Calculated properties

We ran CCSD(T)//ωB97X-D3(BJ) on the gas-phase ion-pair formation e⁻ + Si(iPr)F3 → SiF3⁻ + iPr⁺ + e⁻ (remark: not checked against measurements) and found that its 0 K thermochemical limit for the reaction is 9.08 eV.

When gas-phase dissociative attachment (e + ZnH(SiH3) → SiH3 + ZnH⁻) is calculated with CCSD(T)//ωB97X-D3(BJ) (remark: not checked against measurements), the 0 K thermochemical limit for the reaction is 2.14 eV.